DFT results

| Compound | Symmetry | Functional | Remark | Energy of mixing from AmP and AmAs in the Fm-3m structure [meV/atom] |
|---|---|---|---|---|
| Am2AsP | P4/mmm | DFT-HSE06 | doubtful: it includes the strain energy of another functional's geometry | -55.40 |